First-principles data

β-Si3N4 (P63/m), P on Si's site, charge -3, P relaxed off the site, like an interstitial beside a vacancy, no free-carrier scattering, 1e20 defects/cm³, averaged over directions; r2SCAN + T-matrix and Boltzmann transport (remark: this method missed its lab check on dopants that give free carriers; the defect's scattering is probably a little low; may not be converged in the phonon mesh; this method makes the pure crystal's conductivity far too high); increase in thermal resistivity at 300 K: 7.0 m K/kW